* InGaZnO4 (amorphous, quench rate = 270 K/ps), O atom (bonded to 1 In, 2 Ga and 1 Zn at 1.88 to 2.28 Å), undefected host, quenched structure no. 4: DFT (r2SCAN) (remark: such values missed their lab check; a learned potential made the glass) quadrupole coupling C_Q of ¹⁷O 4.88 MHz, field-gradient asymmetry η 0.28
* the reaction SiH2N(CH3)2* → SiHN(CH3)2* + H* on Si-terminated C54-TiSi2(111): rev-vdW-DF2 (remark: this method missed its lab check) activation barrier from the adsorbed reactant 0.70 eV
* cyclo[CCHCHCHCHCH]_ad + O_ad → cyclo[CCCHCHCHCH]_ad + OH_ad on the (321) surface of Mo: harmonic transition-state theory on optB88-vdW//rev-vdW-DF2 (remark: the same calculation in rev-vdW-DF2 missed its lab check on barriers) log10 of the forward rate constant in s⁻¹ (200 °C, per site at unit coverages) 1.6, log10 of the forward rate constant in s⁻¹ (300 °C, per site at unit coverages) 3.7, log10 of the forward rate constant in s⁻¹ (400 °C, per site at unit coverages) 5.1, log10 of the backward rate constant in s⁻¹ (300 °C, per site at unit coverages) 4.6
* one Cu atom on free-standing monolayer 1H-MoSe2 with one Mo vacancy, at the transition state for passing through: r2SCAN+rVV10 distance from the sheet's mid-plane 0.00 Å, Bader charge of Cu 0.51 e, shortest Cu-Se distance 2.44 Å, shortest Cu-Mo distance 2.97 Å, deformation energy of the sheet 0.15 eV
* reaction CH3OH* → CH3* + OH* on Ir(111) precovered with 1.9 (EtCp) per nm², supercell area of 1.61 nm²: harmonic transition-state theory on optB88-vdW//rev-vdW-DF2 (remark: the same calculation in rev-vdW-DF2 missed its lab check on clean surfaces' barriers) log10 of the forward rate constant in s⁻¹ (200 °C) -7.6, log10 of the forward rate constant in s⁻¹ (300 °C) -4.2, log10 of the forward rate constant in s⁻¹ (400 °C) -1.7, log10 of the backward rate constant in s⁻¹ (300 °C, per site at unit coverages) -5.7, log10 of the reaction probability per collision from the gas (300 °C, if the layer doesn't block it) -14.1
* TiN (titanium nitride), Sb_{Ti}: DFT (r2SCAN) (remark: not checked against measurements) isotropic principal value of the elastic dipole (positive if it expands the crystal) 15.0 eV
* antipolar orthorhombic Pbca Hf0.5Zr0.5O2 with an yttrium cation fraction of 6.25% and a compensating oxygen-vacancy concentration of 1.56% of O sites, epitaxially strained to the (001) plane of the polar phase at +2% biaxial strain, in its own lowest-energy orientation, single Hf15Zr15Y2O63 SQS: HSE06 on r2SCAN+rVV10 geometries (remark: not checked against measurements) highest filled level relative to the polar Pca21 film's (aligned at the anions) -0.08 eV, lowest empty level relative to the polar Pca21 film's (aligned at the anions) 0.13 eV
* am-Al2O3 with 7.2 F per nm² of surface, reaction Al(NMe2)3* → Al vacancy + Al(NMe2)3(g) at a top Al atom (originally bonded to 2 O and 2 F), 1.11 nm² supercell: HSE06-D3(BJ)//r2SCAN+rVV10 (remark: not checked against measurements; a state may be metastable; one patch of a glass that a learned potential made; the surface is metastable, as it has a lower form) desorption energy of the etch product 3.16 eV